DFT results

At the GLLB-SC level, InAl3P4 [Amm2] shows a hole mass (harmonic mean over directions) of 0.355 m_e.
At the DFT-r2SCAN level, Al2Ga3InN6 [R3, rhombohedral] (-1% biaxial strain in the (11-20) plane) shows a volume of 11.5 Å³ per atom.
According to DFT (LDA), OsO2F4 [P61] (+0.5% biaxial strain in the (0001) plane) has a mean electron mass of 2.63 electron masses.
At the r2SCAN+D4 level, AlLaP2O6 [R-3m, rhombohedral] (at 15 GPa) shows a theoretical band gap of 3.61 eV.